- rhombohedral Hf2CN in R-3m, no. 166: PBEsol atomic volume 11.8 Å^3/atom
- rock-salt InAs, [110] axis strained uniaxially by +0.8%: PET-MAD-S 1.6 (machine-learned potential) E_strained − E_unstrained 0.285 meV atom⁻¹, uniaxial normal stress (compression negative) 0.490 GPa